DFT results

Crystal	Functional	Crystal density [g/cm3]	Decomposition energy (negative if stable) [meV/atom]	Cohesive energy Ec [eV atom⁻¹]
KSbO3-type Bi₃Mn₃O₁₁	DFT-r2SCAN	8.54	-31	4.50